Computed values

* Ni5Ge (Cmmm): PBEsol electronic density of states near the Fermi level (within about 0.2 eV) 1.268 states/eV per atom, spin polarisation near the Fermi level -24.09 %, isotropic shear modulus μ (Hill approximation) 82.81 GPa, polycrystalline Young's modulus (Hill) 220.9 GPa, maximum local spin moment 0.158 Bohr magnetons, Poisson's ratio (Voigt–Reuss–Hill average) 0.334
* Ba2ZnAl2 (010) surface (Immm), 13.7 Å thick layer: HSE06 (remark: doubtful: it includes the strain energy of another functional's geometry) surface energy σ 0.69 J m-2
* AuCu2Zn (P4/mmm), neutral antisite Cu on the Zn sublattice, 32-atom host supercell, chemical potentials taken from the elemental phases: MS-B86bl (remark: doubtful: it includes the strain energy of another functional's geometry) defect formation energy 0.32 eV
* Pd2AgSn8 (C2/m), (100) surface, 8.2 Å film: TM electronic density of states near the Fermi level (within about 0.2 eV) 0.471 states/eV per atom
* Pt3B2 (R-3c): r2SCAN+rVV10+SOC electronic density of states near the Fermi level (within about 0.4 eV) 0.148 states/eV per atom
* Ga5AlP5Sb (Pmm2), neutral vacancy on the Ga sublattice (site 2 of 5), 24-atom host supercell, chemical potentials taken from the elemental phases: LDA (remark: doubtful: it includes the strain energy of another functional's geometry) defect formation energy 4.26 eV
* TaCo2B4 (Immm): HSE06 computed bandgap 0.00 eV
* Fe2Rh8Zn2Sn3Pb (I4/mmm): PBEsol+DMFT largest lasting magnetic moment of any d shell in the paramagnetic regime 2.887 Bohr magnetons, largest equal-time local magnetic moment of any d shell 3.007 Bohr magnetons
* Sr3InCrO6 (R-3c): evGW0@r2SCAN (remark: not the ground state) computed maximum gap around the Fermi energy 2.946 eV, computed occupied-unoccupied gap 2.946 eV
* HfCrRuAl (F-43m), neutral vacancy on the Al sublattice, 32-atom host supercell: HSE06 (remark: doubtful: the moment doesn't fit the electron count, so bands are partly filled on this k-mesh) computed occupied-unoccupied gap 0.000 eV, M_tot per cell 25.5 Bohr magnetons, maximum local spin moment 3.522 Bohr magnetons
* KAsSeO6 (P312), (11-20) surface, 9.7 Å film: r2SCAN surface energy σ 0.56 J m-2
* U2Pt2In (100) surface (P42/mnm), 11.1 Å thick layer: PBEsol (remark: doubtful: the cells may differ in a second way, such as a distortion that only some of them made, so their differences needn't come from the stated change) total magnetic moment per atom 0.71 μB/atom
* SrCuMnSe3 (P21/m), (010) surface, 5.9 Å film: HSE06 total magnetic moment per atom 0.67 μB/atom
* Ca2RhZn3, slab model of the (10-10) surface, slab thickness of about 9 Å, indexed in the ordered cell, Ca atoms nearest the surface replaced with Sr: optB88-vdW electronic density of states near the Fermi level (within about 0.2 eV) 0.567 states/eV per atom
* WMoS3Se (P-1), Ta substituting for Mo, 1 in 4: r2SCAN+D3(BJ) unit-cell edge length a 3.227 angstrom, lattice parameter b 5.589 angstrom, c-axis lattice parameter 12.84 angstrom, average nearest-neighbor distance at the 6-coordinate dopant site 2.469 angstrom, atomic volume change ΔΩ/Ω_0 0.441 %
* TiNbSn4 (I4/mcm), Mo on the Nb site, 1 in every 4 substituted: r2SCAN electronic density of states near the Fermi level (within about 0.4 eV) 0.532 states/eV per atom
* CsCuZrSe3 (Cmcm), neutral Zr vacancy, 36-atom cell, from the pure elements: PBEsol defect formation energy 6.36 eV
* V4O2H7F (P1): r2SCAN isotropic shear modulus μ (Hill approximation) 33.23 GPa, polycrystalline Young's modulus (Hill) 85.45 GPa, maximum local spin moment 1.536 Bohr magnetons, Poisson's ratio (Voigt–Reuss–Hill average) 0.286, longitudinal sound velocity v_l (polycrystalline) 5.934 km/s, polycrystalline shear wave velocity 3.251 km/s
* Sr6MgAg, slab model of the (100) surface, t_film ≈ 9 Å, surface ∥ parent {110}_tet, Cd replacing the outermost Mg: r2SCAN electronic density of states near the Fermi level (within about 0.2 eV) 1.135 states/eV per atom
* RbLi2F3 (Immm): LDA (remark: doubtful: it includes the strain energy of another functional's geometry) E_f -3.01 eV per atom
* VF3 (Pnma): r2SCAN+rVV10 maximum local spin moment 1.647 Bohr magnetons
* SrLaAg2Ge2 (11-20) surface (P-3m1), 9.1 Å thick layer: r2SCAN vacuum work function 3.65 eV
* NaSnF2Cl (P21/m): LDA computed smallest direct gap 3.525 eV
* Ti2GaN (R3m): PET-OMat-S (machine-learned potential) (remark: without LO-TO splitting) top zone-centre optical mode 592 cm^-1